the gas-phase ion-pair formation e⁻ + SiMe2(SMe) → SiMe(SMe)⁺ + CH3⁻ + e⁻ by CCSD(T)//ωB97X-D3(BJ) (remark: not checked against measurements) → thermochemical threshold Eth(0 K) 10.07 eV
tetragonal germania, substitutional arsenic impurity at the germanium site, charge +1, no free-carrier scattering, 1e20 defects/cm³, 300 K, relaxation-time approximation by HSE06 (partly with r2SCAN force constants) + T-matrix and Boltzmann transport (remark: the same calculation in r2SCAN missed its lab check on dopants that give free carriers; the defect's scattering is probably a little low; the change in the bonds probably reaches beyond the atoms calculated) → vibrational frequency below which modes carry 50% of the phonon heat flux 4.0 THz, phonon mean free path at 50% cumulative thermal conductivity 72 nm
clean monoclinic HfO2(-111) slab, Si atom (in C4H12NSi; bonded to N and 2 C, and to O of the surface) of reacted SiMe2(NMe2)2 (split into C4H12NSi (on Hf and O) and C2H6N (on Hf)), coverage 0.76 per nm² by HSE06 ΔSCF on r2SCAN+rVV10 geometries (remark: not checked against measurements; other products may be lower) → ΔEb(Si 2p3/2) vs. gas-phase (CH3)2Si[N(CH3)2]2 (Si bonded to 2 N and 2 C) 0.85 eV
bare copper(111), reaction HfCp(NMe2)3 → Hf(C5H5)(NMe2)2* + NMe2* (HfCp(NMe2)3 = (cyclopentadienyl)tris(dimethylamido)hafnium) at a full inhibitor layer of hexafluoroacetylacetone (enol) (bound by Hhfac → C5HO2F6* + ½ H2; 2.7 per nm²), less one molecule per cell,, 1.48 nm² cell, gas at 10 Pa by transition-state theory on r2SCAN+rVV10 (remark: not checked against measurements; an unconfirmed saddle; the inhibitors move aside, over an unknown barrier; the product can fall back, so it assumes a further step that takes 1 s; with estimated vibrations) → base-10 logarithm of the per-site net rate in s⁻¹ at 150 °C, assuming no competing reactions -16.7, base-10 logarithm of the per-site net rate in s⁻¹ at 250 °C, assuming no competing reactions -16.8, base-10 logarithm of the per-site net rate in s⁻¹ at 350 °C, assuming no competing reactions -16.8